Calculated properties

compound, space group, system, theory, remark, result
the aqueous cleavage of the Si-H bond of Si(OSiH3)2(SiH3)-H (a cluster model of silicon's native oxide) by OH⁻ with N(CH3)4⁺, -, "3 further explicit waters, etchant at 1 mol/L, its parts already together, associative path", ωB97M-V/SMD//B3LYP-D4, this method missed its lab check, Gibbs free energy of activation ΔG‡ at 25 °C for the greatest climb from the reactants or any previously reached minimum 32.3 kJ/mol; log10 of the Eyring rate constant per bond (s⁻¹) at 25 °C and 1 M preassociated etchant 7.1
4H-SiC, P63mc, "S on C's site next to interstitial N, on the hexagonal site of C, net spin 1 μB at charge 0 and 0 μB at charge -1, in a metastable form at charge 0", r2SCAN, one charge is never the lowest (negative U); such values missed their lab check, PL band width W(0 K) for electron capture by the 0 state 0.48 eV; emission FWHM at 0 K for hole capture in charge state -1 0.37 eV
hydrogen-passivated silicon (001) 2×1 surface at −1.5% strain parallel to the surface, -, "neutral Pb atom on Si's site, lateral cell area of 2.29 nm²", HSE06-D3(BJ)//r2SCAN+rVV10, r2SCAN+rVV10 missed its lab check, "segregation energy from the ninth to the top atomic layer, negative if favourable -0.12 eV; ΔE_seg (L9 → L2), <0 favourable -0.20 eV; layer-9-to-layer-3 segregation energy, inter-row position, negative values favour segregation -0.27 eV; ΔE_seg (L9 → L3, sub-dimer-row site), <0 favourable 0.09 eV; segregation energy from the ninth to the fourth atomic layer (between the dimer rows), negative if favourable -0.24 eV; segregation energy from layer 9 to layer 4 (beneath a dimer row), negative if favorable 0.20 eV"
ZrB₂, No. 191, "C at a vacancy trap on the B sublattice, C coordinated by 3 B, vacancy formation energy included, referenced to diamond and elemental B", r2SCAN+rVV10 on rescaled r2SCAN geometries, not checked against measurements, solution energy without ZPE correction 1.79 eV
α-cristobalite SiO₂(101) slab with 4.9 single Si–OH groups per square nanometer of surface, -, "reaction La-O-H* + SiH(NMe2)3 → La-O-SiH(NMe2)2* + HNMe2 (next cycle's ligand exchange; following O-H* + LaCp3 → O-La(C5H5)2* + CpH and then O-La(C5H5)2* + H2O → O-La(C5H5)(OH)* + CpH and then O-La(C5H5)(OH)* + H2O → O-La(OH)2* + CpH; the grafted La is bonded to two O and two OH of the surface), lateral cell size 1.63 nm²", r2SCAN+rVV10, not checked against measurements; the by-product is still bonded; the reference surface relaxed to a lower form; the starting fragment isn't quite the equation's, "reaction energy ΔE from non-interacting reactants to adsorbed products, desorption not included -1.60 eV; energy of desorption of the volatile reaction product 0.67 eV"
ZrSiO₄, No. 141, "Al substitutional on Si adjacent to a F substitutional on O, charge -1, spin 1/2, about Cs symmetry, nucleus: Al with 3 O at 1.70 to 1.71 Å and 1 F at 1.74 Å, part of the defect, 3.86 Å from the atom with the most spin", PBEsol on HSE06 geometries, the isotropic part lacks core polarization, isotropic component of the aluminum-27 hyperfine interaction -0.01 MHz; ²⁷Al anisotropic hyperfine constant b (A∥ = a + 2b) 0.16 MHz
wurtzite GaN, No. 186, "Li substitutional on Ga adjacent to interstitial Li, charge 0, spin 1/2, about Cs symmetry, nucleus: Ga with 4 N at 1.93 to 1.96 Å, 1.94 Å from the atom with the most spin", PBEsol on HSE06 geometries, the isotropic part lacks core polarization, ⁶⁹Ga isotropic hyperfine coupling -58.7 MHz; dipolar hyperfine coupling T(⁶⁹Ga) (A∥ = A_iso + 2T) -1.43 MHz
monoclinic HfO₂, No. 14, "Sr substitutional on Hf adjacent to an O monovacancy, charge 0, on the O site with 3 Hf at 2.04 to 2.14 Å, atom: O with 2 Hf at 1.95 to 2.05 Å and 1 Sr at 2.27 Å, 2.3 Å from the defect", HSE06 ΔSCF on r2SCAN geometries, such values missed their lab check, ΔEB(O 1s) relative to the same site in the perfect lattice -0.73 eV; O 1s core-level shift with respect to the site-averaged pristine bulk value -0.99 eV
the gas-phase dissociative ionization e⁻ + PH2(NiPr2) → PH(NiPr2) + H⁺ + 2 e⁻, -, -, CCSD(T)//ωB97X-D3(BJ), not checked against measurements, "Eth (thermochemical, 0 K) 16.67 eV"
free-standing (001) slab of antipolar orthorhombic (Pbca) Hf₀.₅Zr₀.₅O₂ with 6 cation layers, -, "indexed on a 10.0 × 5.2 × 5.1 Å cell, Hf and Zr in alternate planes, bare, doped with 1 La for Hf and 1 interstitial H per 53 Å² cell, dopants in the second cation layer", r2SCAN on r2SCAN+rVV10 geometries, the same calculation in r2SCAN+rVV10 missed its lab check; includes a rearrangement of a face with the dopants in the middle, relative energy of La at this site vs. the film center (negative if more stable here) -1.183 eV per La
pre-reaction complex of the gas-phase protolysis Ta(NH₂)Br₄ + NH₃ → Ta(NH₂)₂Br₃ + HBr, -, multiplicity: singlet, ωB97X-D3(BJ), -, tantalum–bromine distance for the bond that the reaction cleaves 2.51 Å; Ta–Br Mayer BO (bond cleaved in the reaction) 1.03; hydrogen–nitrogen distance for the bond that the reaction cleaves 1.02 Å; H–N Mayer BO (bond cleaved in the reaction) 0.95; Ta–N distance (bond formed in the reaction) 2.36 Å; Ta-N Mayer bond order (bond formed by the reaction) 0.43
HfZrO4, P-1, "interstitial Co, an ordered alloy", r2SCAN with HSE06 band edges, a lower state may be missing, "ZPL for capture of a valence-band hole (initial charge state +1) 3.02 eV; Franck–Condon relaxation energy on hole trapping by the +1 charge state 1.12 eV; ⟨ħω⟩ (h⁺ capture, initial q = +1) 61 meV; lower bound on the Huang–Rhys factor S for hole capture in charge state +1 18.4; classical barrier for nonradiative hole capture in charge state +1 0.80 eV; emission FWHM at 300 K for hole capture in charge state +1 0.68 eV"
amorphous Ta₂O₅ bearing 4.7 OH groups per square nanometer, -, "C atom (in C7H12HfNO; bonded to H, 2 C and Hf; one of 5 alike) of the adsorbed product of the step O-Hf(C5H5)(NMe2)2* + H2O → O-Hf(C5H5)(NMe2)(OH)* + HNMe2 (earlier: HfCp(NMe2)3 binds at O-H and loses NMe2 as HNMe2), areal coverage of 0.79 per square nanometer", r2SCAN ΔSCF on r2SCAN+rVV10 geometries, "its lab check passed, but had no case like this; one small patch, and a learned potential made the glass; the surface is metastable, as it has a lower form; the product may have lower forms", BE(C 1s) relative to E_vac of the surface prior to adsorption (single-line experimental calibration) 289.45 eV
fluorine atom adsorbed on the Si termination of Mo₃Si(110), -, "F adlayer at 4.4 at./nm² (3 at./cell), energetically preferred site of the most weakly held atom, rest of the layer still on the surface", rev-vdW-DF2, -, maximum displacement of a substrate atom due to all F atoms in the supercell 0.16 Å; host-lattice strain energy per cell due to all F atoms 0.37 eV
N₂(ads) on CO-precovered Ru(0001) with a CO areal density of 9.8 × 10^14 cm⁻², -, lateral cell area: 1.02 nm², rev-vdW-DF2, this method missed its lab check on clean surfaces, adsorbate binding energy (negative = attractive) -0.69 eV; ΔΔE_ads vs. clean surface (positive = weaker binding) 0.05 eV
Ga₃AlP₄, No. 215, "Te substitutional on P, ordered alloy, under the most favorable growth conditions for the defect, Δμ_Te = -0.24 eV and Δμ_P = -0.4 eV relative to the elemental phases", r2SCAN with HSE06 band edges + a hydrogenic model with r2SCAN's band mass, not checked against measurements, "defect formation energy ΔHD,q (q = 0, EF = EV) 1.82 eV"